reaction Rh(acac)(CO)* → Rh(acac)* + CO* on Al/Rh-terminated RhAl(110), acac: acetylacetonate by harmonic transition-state theory on rev-vdW-DF2 (remark: this method missed its lab check on barriers; an earlier saddle may be higher) -> decadic logarithm of the forward rate coefficient in s⁻¹ at 200 °C 7.7, decadic logarithm of the forward rate coefficient in s⁻¹ at 300 °C 8.5, decadic logarithm of the forward rate coefficient in s⁻¹ at 400 °C 9.1, log10(k_rev/s⁻¹) at 300 °C, per site at unit coverages 9.9
BBB_ads → B2_ads + B_ads on silicon-terminated tetragonal WSi2(112) by harmonic transition-state theory on optB88-vdW//rev-vdW-DF2 (remark: the same calculation in rev-vdW-DF2 missed its lab check on barriers; the surface itself rearranges; a lower path, on which other bonds change too, may exist; only an estimate, as no saddle converged) -> decadic logarithm of the forward rate coefficient in s⁻¹ at 200 °C 1.5, decadic logarithm of the forward rate coefficient in s⁻¹ at 300 °C 3.5, decadic logarithm of the forward rate coefficient in s⁻¹ at 400 °C 4.9
Ru(acac)2* → Ru(acac)* + acac* on Ru(10-15), acac: acetylacetonate by harmonic transition-state theory on RPBE//rev-vdW-DF2 (remark: the barrier may be too low, as DFT didn't follow the whole path) -> decadic logarithm of the forward rate coefficient in s⁻¹ at 200 °C 10.3, decadic logarithm of the forward rate coefficient in s⁻¹ at 300 °C 10.7, decadic logarithm of the forward rate coefficient in s⁻¹ at 400 °C 10.9, log10(k_rev/s⁻¹) at 300 °C, per site at unit coverages 4.1
reaction HCl* → Cl* + H* on Si-terminated tetragonal MoSi2(112) precovered with 3.2 CH per nm², 1.24 nm² surface supercell by harmonic transition-state theory on RPBE//rev-vdW-DF2 -> decadic logarithm of the forward rate coefficient in s⁻¹ at 200 °C 11.5, decadic logarithm of the forward rate coefficient in s⁻¹ at 300 °C 11.5, decadic logarithm of the forward rate coefficient in s⁻¹ at 400 °C 11.5, log10(k_rev/s⁻¹) at 300 °C, per site at unit coverages -5.2
reaction Nb(N(CH3)2)2* → Nb(CH3NCH2)(N(CH3)2)* + H* on Si-terminated NbSi2(10-12) by harmonic transition-state theory on rev-vdW-DF2 (remark: this method missed its lab check on barriers) -> decadic logarithm of the forward rate coefficient in s⁻¹ at 200 °C 3.2, decadic logarithm of the forward rate coefficient in s⁻¹ at 300 °C 5.1, decadic logarithm of the forward rate coefficient in s⁻¹ at 400 °C 6.4, log10(k_rev/s⁻¹) at 300 °C, per site at unit coverages 3.3
reaction Rh(acac)(cod)* → Rh(acac)* + cod* on Rh(111) precovered with 10.2 Si per nm², 1.57 nm² cell, acac: acetylacetonate, cod: 1,5-cyclooctadiene by harmonic transition-state theory on RPBE//rev-vdW-DF2 (remark: a bond is so stretched that an adsorbate may be little more than its pieces; an adsorbed state may be short-lived; the barrier may be far too high, as the path may not begin at the reactant's lowest pose; the surface itself rearranges; only an estimate, as no saddle converged; may be too fast, as any rise to the separated fragments isn't counted) -> decadic logarithm of the forward rate coefficient in s⁻¹ at 200 °C -5.0, decadic logarithm of the forward rate coefficient in s⁻¹ at 300 °C -1.7, decadic logarithm of the forward rate coefficient in s⁻¹ at 400 °C 0.6
the reaction Ti(CH3NCH2)(N(CH3)2)Cl2* → Ti(N(CH3)2)Cl2* + CH3NCH2* on N/Ti-terminated TiN(100) by harmonic transition-state theory on RPBE//rev-vdW-DF2 -> decadic logarithm of the forward rate coefficient in s⁻¹ at 200 °C 1.5, decadic logarithm of the forward rate coefficient in s⁻¹ at 300 °C 3.6, decadic logarithm of the forward rate coefficient in s⁻¹ at 400 °C 5.2, log10(k_rev/s⁻¹) at 300 °C, per site at unit coverages 9.7
elementary step BH3* + Br* ⟶ BH2* + HBr* on Br-precovered Mo(110) at 6.2 Br per nm², 1.12 nm² surface supercell by harmonic transition-state theory on r2SCAN+rVV10//rev-vdW-DF2 (remark: the same calculation in rev-vdW-DF2 missed its lab check on clean surfaces' barriers; the barrier may be too high, as the path starts above the reactants' lowest state) -> log10 k_fwd (s⁻¹ per site, unit coverages) at 200 °C -14.9, log10 k_fwd (s⁻¹ per site, unit coverages) at 300 °C -9.9, log10 k_fwd (s⁻¹ per site, unit coverages) at 400 °C -6.3, log10(k_rev/s⁻¹) at 300 °C, per site at unit coverages 6.6
Ir(CO)(ads) → Ir(ads) + CO(ads) on Ir(211) by harmonic transition-state theory on rev-vdW-DF2 (remark: this method missed its lab check on barriers) -> decadic logarithm of the forward rate coefficient in s⁻¹ at 200 °C 8.0, decadic logarithm of the forward rate coefficient in s⁻¹ at 300 °C 8.8, decadic logarithm of the forward rate coefficient in s⁻¹ at 400 °C 9.3, log10(k_rev/s⁻¹) at 300 °C, per site at unit coverages 8.5
SiCl2CH3(ads) → CH3(ads) + SiCl2(ads) on mixed-terminated (Co/Si) CoSi(100) by harmonic transition-state theory on rev-vdW-DF2 (remark: this method missed its lab check on barriers) -> decadic logarithm of the forward rate coefficient in s⁻¹ at 200 °C 2.9, decadic logarithm of the forward rate coefficient in s⁻¹ at 300 °C 4.6, decadic logarithm of the forward rate coefficient in s⁻¹ at 400 °C 5.8, log10(k_rev/s⁻¹) at 300 °C, per site at unit coverages 8.2
the reaction AlClI* → AlI* + Cl* on Al-terminated γ-TiAl(110) by harmonic transition-state theory on rev-vdW-DF2 (remark: this method missed its lab check on barriers) -> decadic logarithm of the forward rate coefficient in s⁻¹ at 200 °C 8.9, decadic logarithm of the forward rate coefficient in s⁻¹ at 300 °C 9.6, decadic logarithm of the forward rate coefficient in s⁻¹ at 400 °C 10.0, log10(k_rev/s⁻¹) at 300 °C, per site at unit coverages 11.7
SiH(CH3)3* → SiH(CH3)2* + CH3* on Ni(111) by harmonic transition-state theory on rev-vdW-DF2 (remark: this method missed its lab check on barriers; it probably has a faster way to split) -> decadic logarithm of the forward rate coefficient in s⁻¹ at 200 °C -0.8, decadic logarithm of the forward rate coefficient in s⁻¹ at 300 °C 1.3, decadic logarithm of the forward rate coefficient in s⁻¹ at 400 °C 2.8, log10(k_rev/s⁻¹) at 300 °C, per site at unit coverages -7.3, log₁₀ of the surface reaction probability per collision from the gas phase at 300 °C -10.4
reaction between adsorbed Al(CH3CH(CH2)CH3)2 and adsorbed CuI that yields adsorbed Al(CH3CH(CH2)CH3)2I and an adsorbed Cu atom on the Al-terminated (001) surface of θ-CuAl2 by harmonic transition-state theory on optB88-vdW//rev-vdW-DF2 (remark: the same calculation in rev-vdW-DF2 missed its lab check on barriers; the barrier may be too low, as DFT didn't follow the whole path) -> log10 k_fwd (s⁻¹ per site, unit coverages) at 200 °C 1.4, log10 k_fwd (s⁻¹ per site, unit coverages) at 300 °C 3.1, log10 k_fwd (s⁻¹ per site, unit coverages) at 400 °C 4.3
surface reaction CH3CH_ads → CH2CH_ads + H_ads on NiSi(111), Ni/Si termination by harmonic transition-state theory on rev-vdW-DF2 (remark: this method missed its lab check on barriers) -> decadic logarithm of the forward rate coefficient in s⁻¹ at 200 °C 0.0, decadic logarithm of the forward rate coefficient in s⁻¹ at 300 °C 2.2, decadic logarithm of the forward rate coefficient in s⁻¹ at 400 °C 3.7, log10(k_rev/s⁻¹) at 300 °C, per site at unit coverages -3.6
the reaction NH3* + Cl* → NH2* + HCl* on N-terminated ε-TaN(10-11) by harmonic transition-state theory on RPBE//rev-vdW-DF2 (remark: freeing the products takes more than this barrier; only an estimate, as no saddle converged; a reactant or product has no intact minimum) -> log10 k_fwd (s⁻¹ per site, unit coverages) at 200 °C -5.3, log10 k_fwd (s⁻¹ per site, unit coverages) at 300 °C -2.0, log10 k_fwd (s⁻¹ per site, unit coverages) at 400 °C 0.4
decomposition of surface-bound SiI3CH2CHCH2 to surface-bound CH2CHCH2 and SiI3 on silicon-terminated CoSi2(111) by harmonic transition-state theory on r2SCAN+rVV10//rev-vdW-DF2 (remark: the same calculation in rev-vdW-DF2 missed its lab check on barriers) -> decadic logarithm of the forward rate coefficient in s⁻¹ at 200 °C -1.7, decadic logarithm of the forward rate coefficient in s⁻¹ at 300 °C 1.0, decadic logarithm of the forward rate coefficient in s⁻¹ at 400 °C 3.0, log10(k_rev/s⁻¹) at 300 °C, per site at unit coverages -8.8, log₁₀ of the surface reaction probability per collision from the gas phase at 300 °C -8.3
the reaction Ta(C2H4)F4* → TaF4* + C2H4* on Al-terminated Al3Ta(110) by harmonic transition-state theory on RPBE//rev-vdW-DF2 -> decadic logarithm of the forward rate coefficient in s⁻¹ at 200 °C 5.4, decadic logarithm of the forward rate coefficient in s⁻¹ at 300 °C 6.9, decadic logarithm of the forward rate coefficient in s⁻¹ at 400 °C 8.0, log10(k_rev/s⁻¹) at 300 °C, per site at unit coverages 8.6
the reaction Al(CH3CH(CH3)O)(N(CH3)2)2* → Al(N(CH3)2)2* + CH3CH(CH3)O* on Al-terminated Al3Ti(110) by harmonic transition-state theory on optB88-vdW//rev-vdW-DF2 (remark: the same calculation in rev-vdW-DF2 missed its lab check on barriers) -> decadic logarithm of the forward rate coefficient in s⁻¹ at 200 °C 6.2, decadic logarithm of the forward rate coefficient in s⁻¹ at 300 °C 7.4, decadic logarithm of the forward rate coefficient in s⁻¹ at 400 °C 8.3, log10(k_rev/s⁻¹) at 300 °C, per site at unit coverages 6.4, log₁₀ of the surface reaction probability per collision from the gas phase at 300 °C 0.0
the reaction SiH2Cl* → SiHCl* + H* on Si-terminated PtSi(011) (axes b < a < c) by harmonic transition-state theory on RPBE//rev-vdW-DF2 -> decadic logarithm of the forward rate coefficient in s⁻¹ at 200 °C 5.1, decadic logarithm of the forward rate coefficient in s⁻¹ at 300 °C 6.3, decadic logarithm of the forward rate coefficient in s⁻¹ at 400 °C 7.2, log10(k_rev/s⁻¹) at 300 °C, per site at unit coverages 5.3